Computed values

the gas-phase silylation MoHCp(CO)3 + SiH4 → MoH(SiH3)(CO)3 + CpH | ωB97X-D3(BJ) (remark: a species has a lower, rearranged form; an atom bridges the metal and another atom in the product) | newly formed Mo–Si bond distance in product 1: 2.28 Å | Mayer bond order (MBO) of the newly formed Mo–Si bond in the first product: 0.95 | partial atomic charge (Hirshfeld) on Mo in product 1: 0.21 e
amorphous InGaZnO4 of low density (5.53 g/cm³), O atom (bonded to 2 In and 2 Zn; 3.42 Å from the defect) at an O vacancy holding two H (charge 0; as two H on metals; the missing O was bonded to 3 In and 1 Ga; nearest metals Ga at 1.9 Å, In at 2.3 Å, In at 2.4 Å, In at 2.8 Å and Zn at 3.3 Å) | LAK on r2SCAN geometries (remark: such values missed their lab check; a learned potential made the glass; includes a lasting rearrangement of the glass) | oxygen-17 quadrupolar coupling C_Q: 2.50 MHz
zinc-blende GaAs [F-43m], As on Ga's site next to a vacancy of Ga, charge -2, spin 1/2, about Cs symmetry, nucleus: As with 3 Ga at 2.43 to 2.44 Å, 7.84 Å from the atom with the most spin | r2SCAN on HSE06 geometries (remark: rough, as it's sensitive to the k-mesh) | quadrupole coupling constant e²qQ/h of ⁷⁵As: -35.0 MHz
partially F-terminated AlN(0001) (three F to every four top Al atoms), surface Al atom (bonded to 3 N, and to C of the adsorbate; 1.6 Å below the adsorbate-free surface's top heavy atom) beside reacted InMe3 (split into C2H6In (on Al and F) and CH3 (on Al)), surface concentration Γ = 1.00 nm⁻² | HSE06 ΔSCF on r2SCAN+rVV10 geometries (remark: its lab check passed, but had no case like this; the slab has an unscreened polarization field; the slab's own field lowers the top's lines by roughly 0.55 eV against the substrate's; its calibration, in a metal, may not carry over; other products may be lower) | BE(Al 2p3/2) relative to E_vac of the surface prior to adsorption (single-line experimental calibration): 79.15 eV
heavily doped CdTe (F-43m) with 1.56% substitution of Cd by Al ([Al] = 2.3×10²⁰ cm⁻³), neutral dopants in a periodic supercell, lattice constants fixed at the undoped r2SCAN+rVV10 values, without SOC | r2SCAN (remark: not checked against measurements) | EF − EC (rigid-band approximation, undoped host at the same electron concentration): 0.777 eV | rigid-band density of states at the Fermi level of the undoped host at the same electron concentration: 7.1e+20 per eV per cm³
gas-phase conversion of Ti(NH2)3F to Ti(NH2)4 via protonolysis by NH3 with release of HF | PBE0-D3(BJ)//ωB97X-D3(BJ) (remark: the same calculation in ωB97M-V missed its lab check on transition metals' reaction enthalpies) | enthalpy of reaction at 298 K: 116.3 kJ/mol
C on Si's site near the interface of SiO2 on the polar faces of 4H-SiC, 0.9 Å into the amorphous SiO2 from interface 2, the C face, (000-1), of 4H-SiC against SiO2, at a site bonded to 1 C + 3 O | HSE06 (remark: one site in one model; this method missed its lab check) | disproportionation energy U_eff for 2 D^q → D^(q+1) + D^(q−1), q = -1: -1.26 eV
diamond cubic silicon, S substitutional paired with a Ni interstitial, charge +1, spin 1/2, about C1 symmetry, nucleus: Si with 4 Si at 2.35 to 2.37 Å, 4.79 Å from the atom with the most spin | DD-PBE0 on HSE06 geometries (remark: the isotropic part lacks core polarization) | Fermi-contact hyperfine coupling a for silicon-29: -35.8 MHz | axial spin-dipolar term b of the ²⁹Si A-tensor (A∥ = a_iso + 2b): -2.43 MHz